DFT results

MgY$_3$C (Pm-3m) was studied in AM05, where its near-Fermi-level density of states (DOS, window half-width ≈ 0.2 eV) equals 1.388 states/eV per atom.
PtCu$_3$ (R-3m) (at the lattice parameters of PtNi$_3$) was studied in DFT (LDA), where its near-Fermi-level density of states (DOS, window half-width ≈ 0.2 eV) equals 0.323 states/eV per atom and its average v$_F$ equals 8.848 10⁵ m/s.
YScNb$_2$Ge$_2$ (P4mm) was studied in DFT-HSE06, where its near-Fermi-level density of states (DOS, window half-width ≈ 0.2 eV) equals 0.881 states/eV per atom.
beta-Ta$_2$N was studied in DFT-HSE06, where its near-Fermi-level density of states (DOS, window half-width ≈ 0.2 eV) equals 0.246 states/eV per atom.
Within r2SCAN+rVV10, Ni$_3$Ge (P6$_3$/mmc) (uniaxially strained by +1.2% along [1-100]) is found to have a near-Fermi-level density of states (DOS, window half-width ≈ 0.2 eV) of 0.646 states/eV per atom, an energy relative to the unstrained structure of 1.202 meV/atom and a stress along the uniaxial loading direction (positive for tension) of 2.919 GPa.
AuZn (P-6m2) (at the lattice parameters of AuAl) was studied in DFT-r2SCAN, where its near-Fermi-level density of states (DOS, window half-width ≈ 0.2 eV) equals 0.374 states/eV per atom.
PdNiTe$_4$ (P2/m) (shear strain of +4.5% between the [001] and [010] directions) was studied in OFR2, where its near-Fermi-level density of states (DOS, window half-width ≈ 0.2 eV) equals 0.487 states/eV per atom.
TiNbAu (P4/nmm) (8 GPa) was studied in SCAN+rVV10, where its near-Fermi-level density of states (DOS, window half-width ≈ 0.2 eV) equals 0.805 states/eV per atom.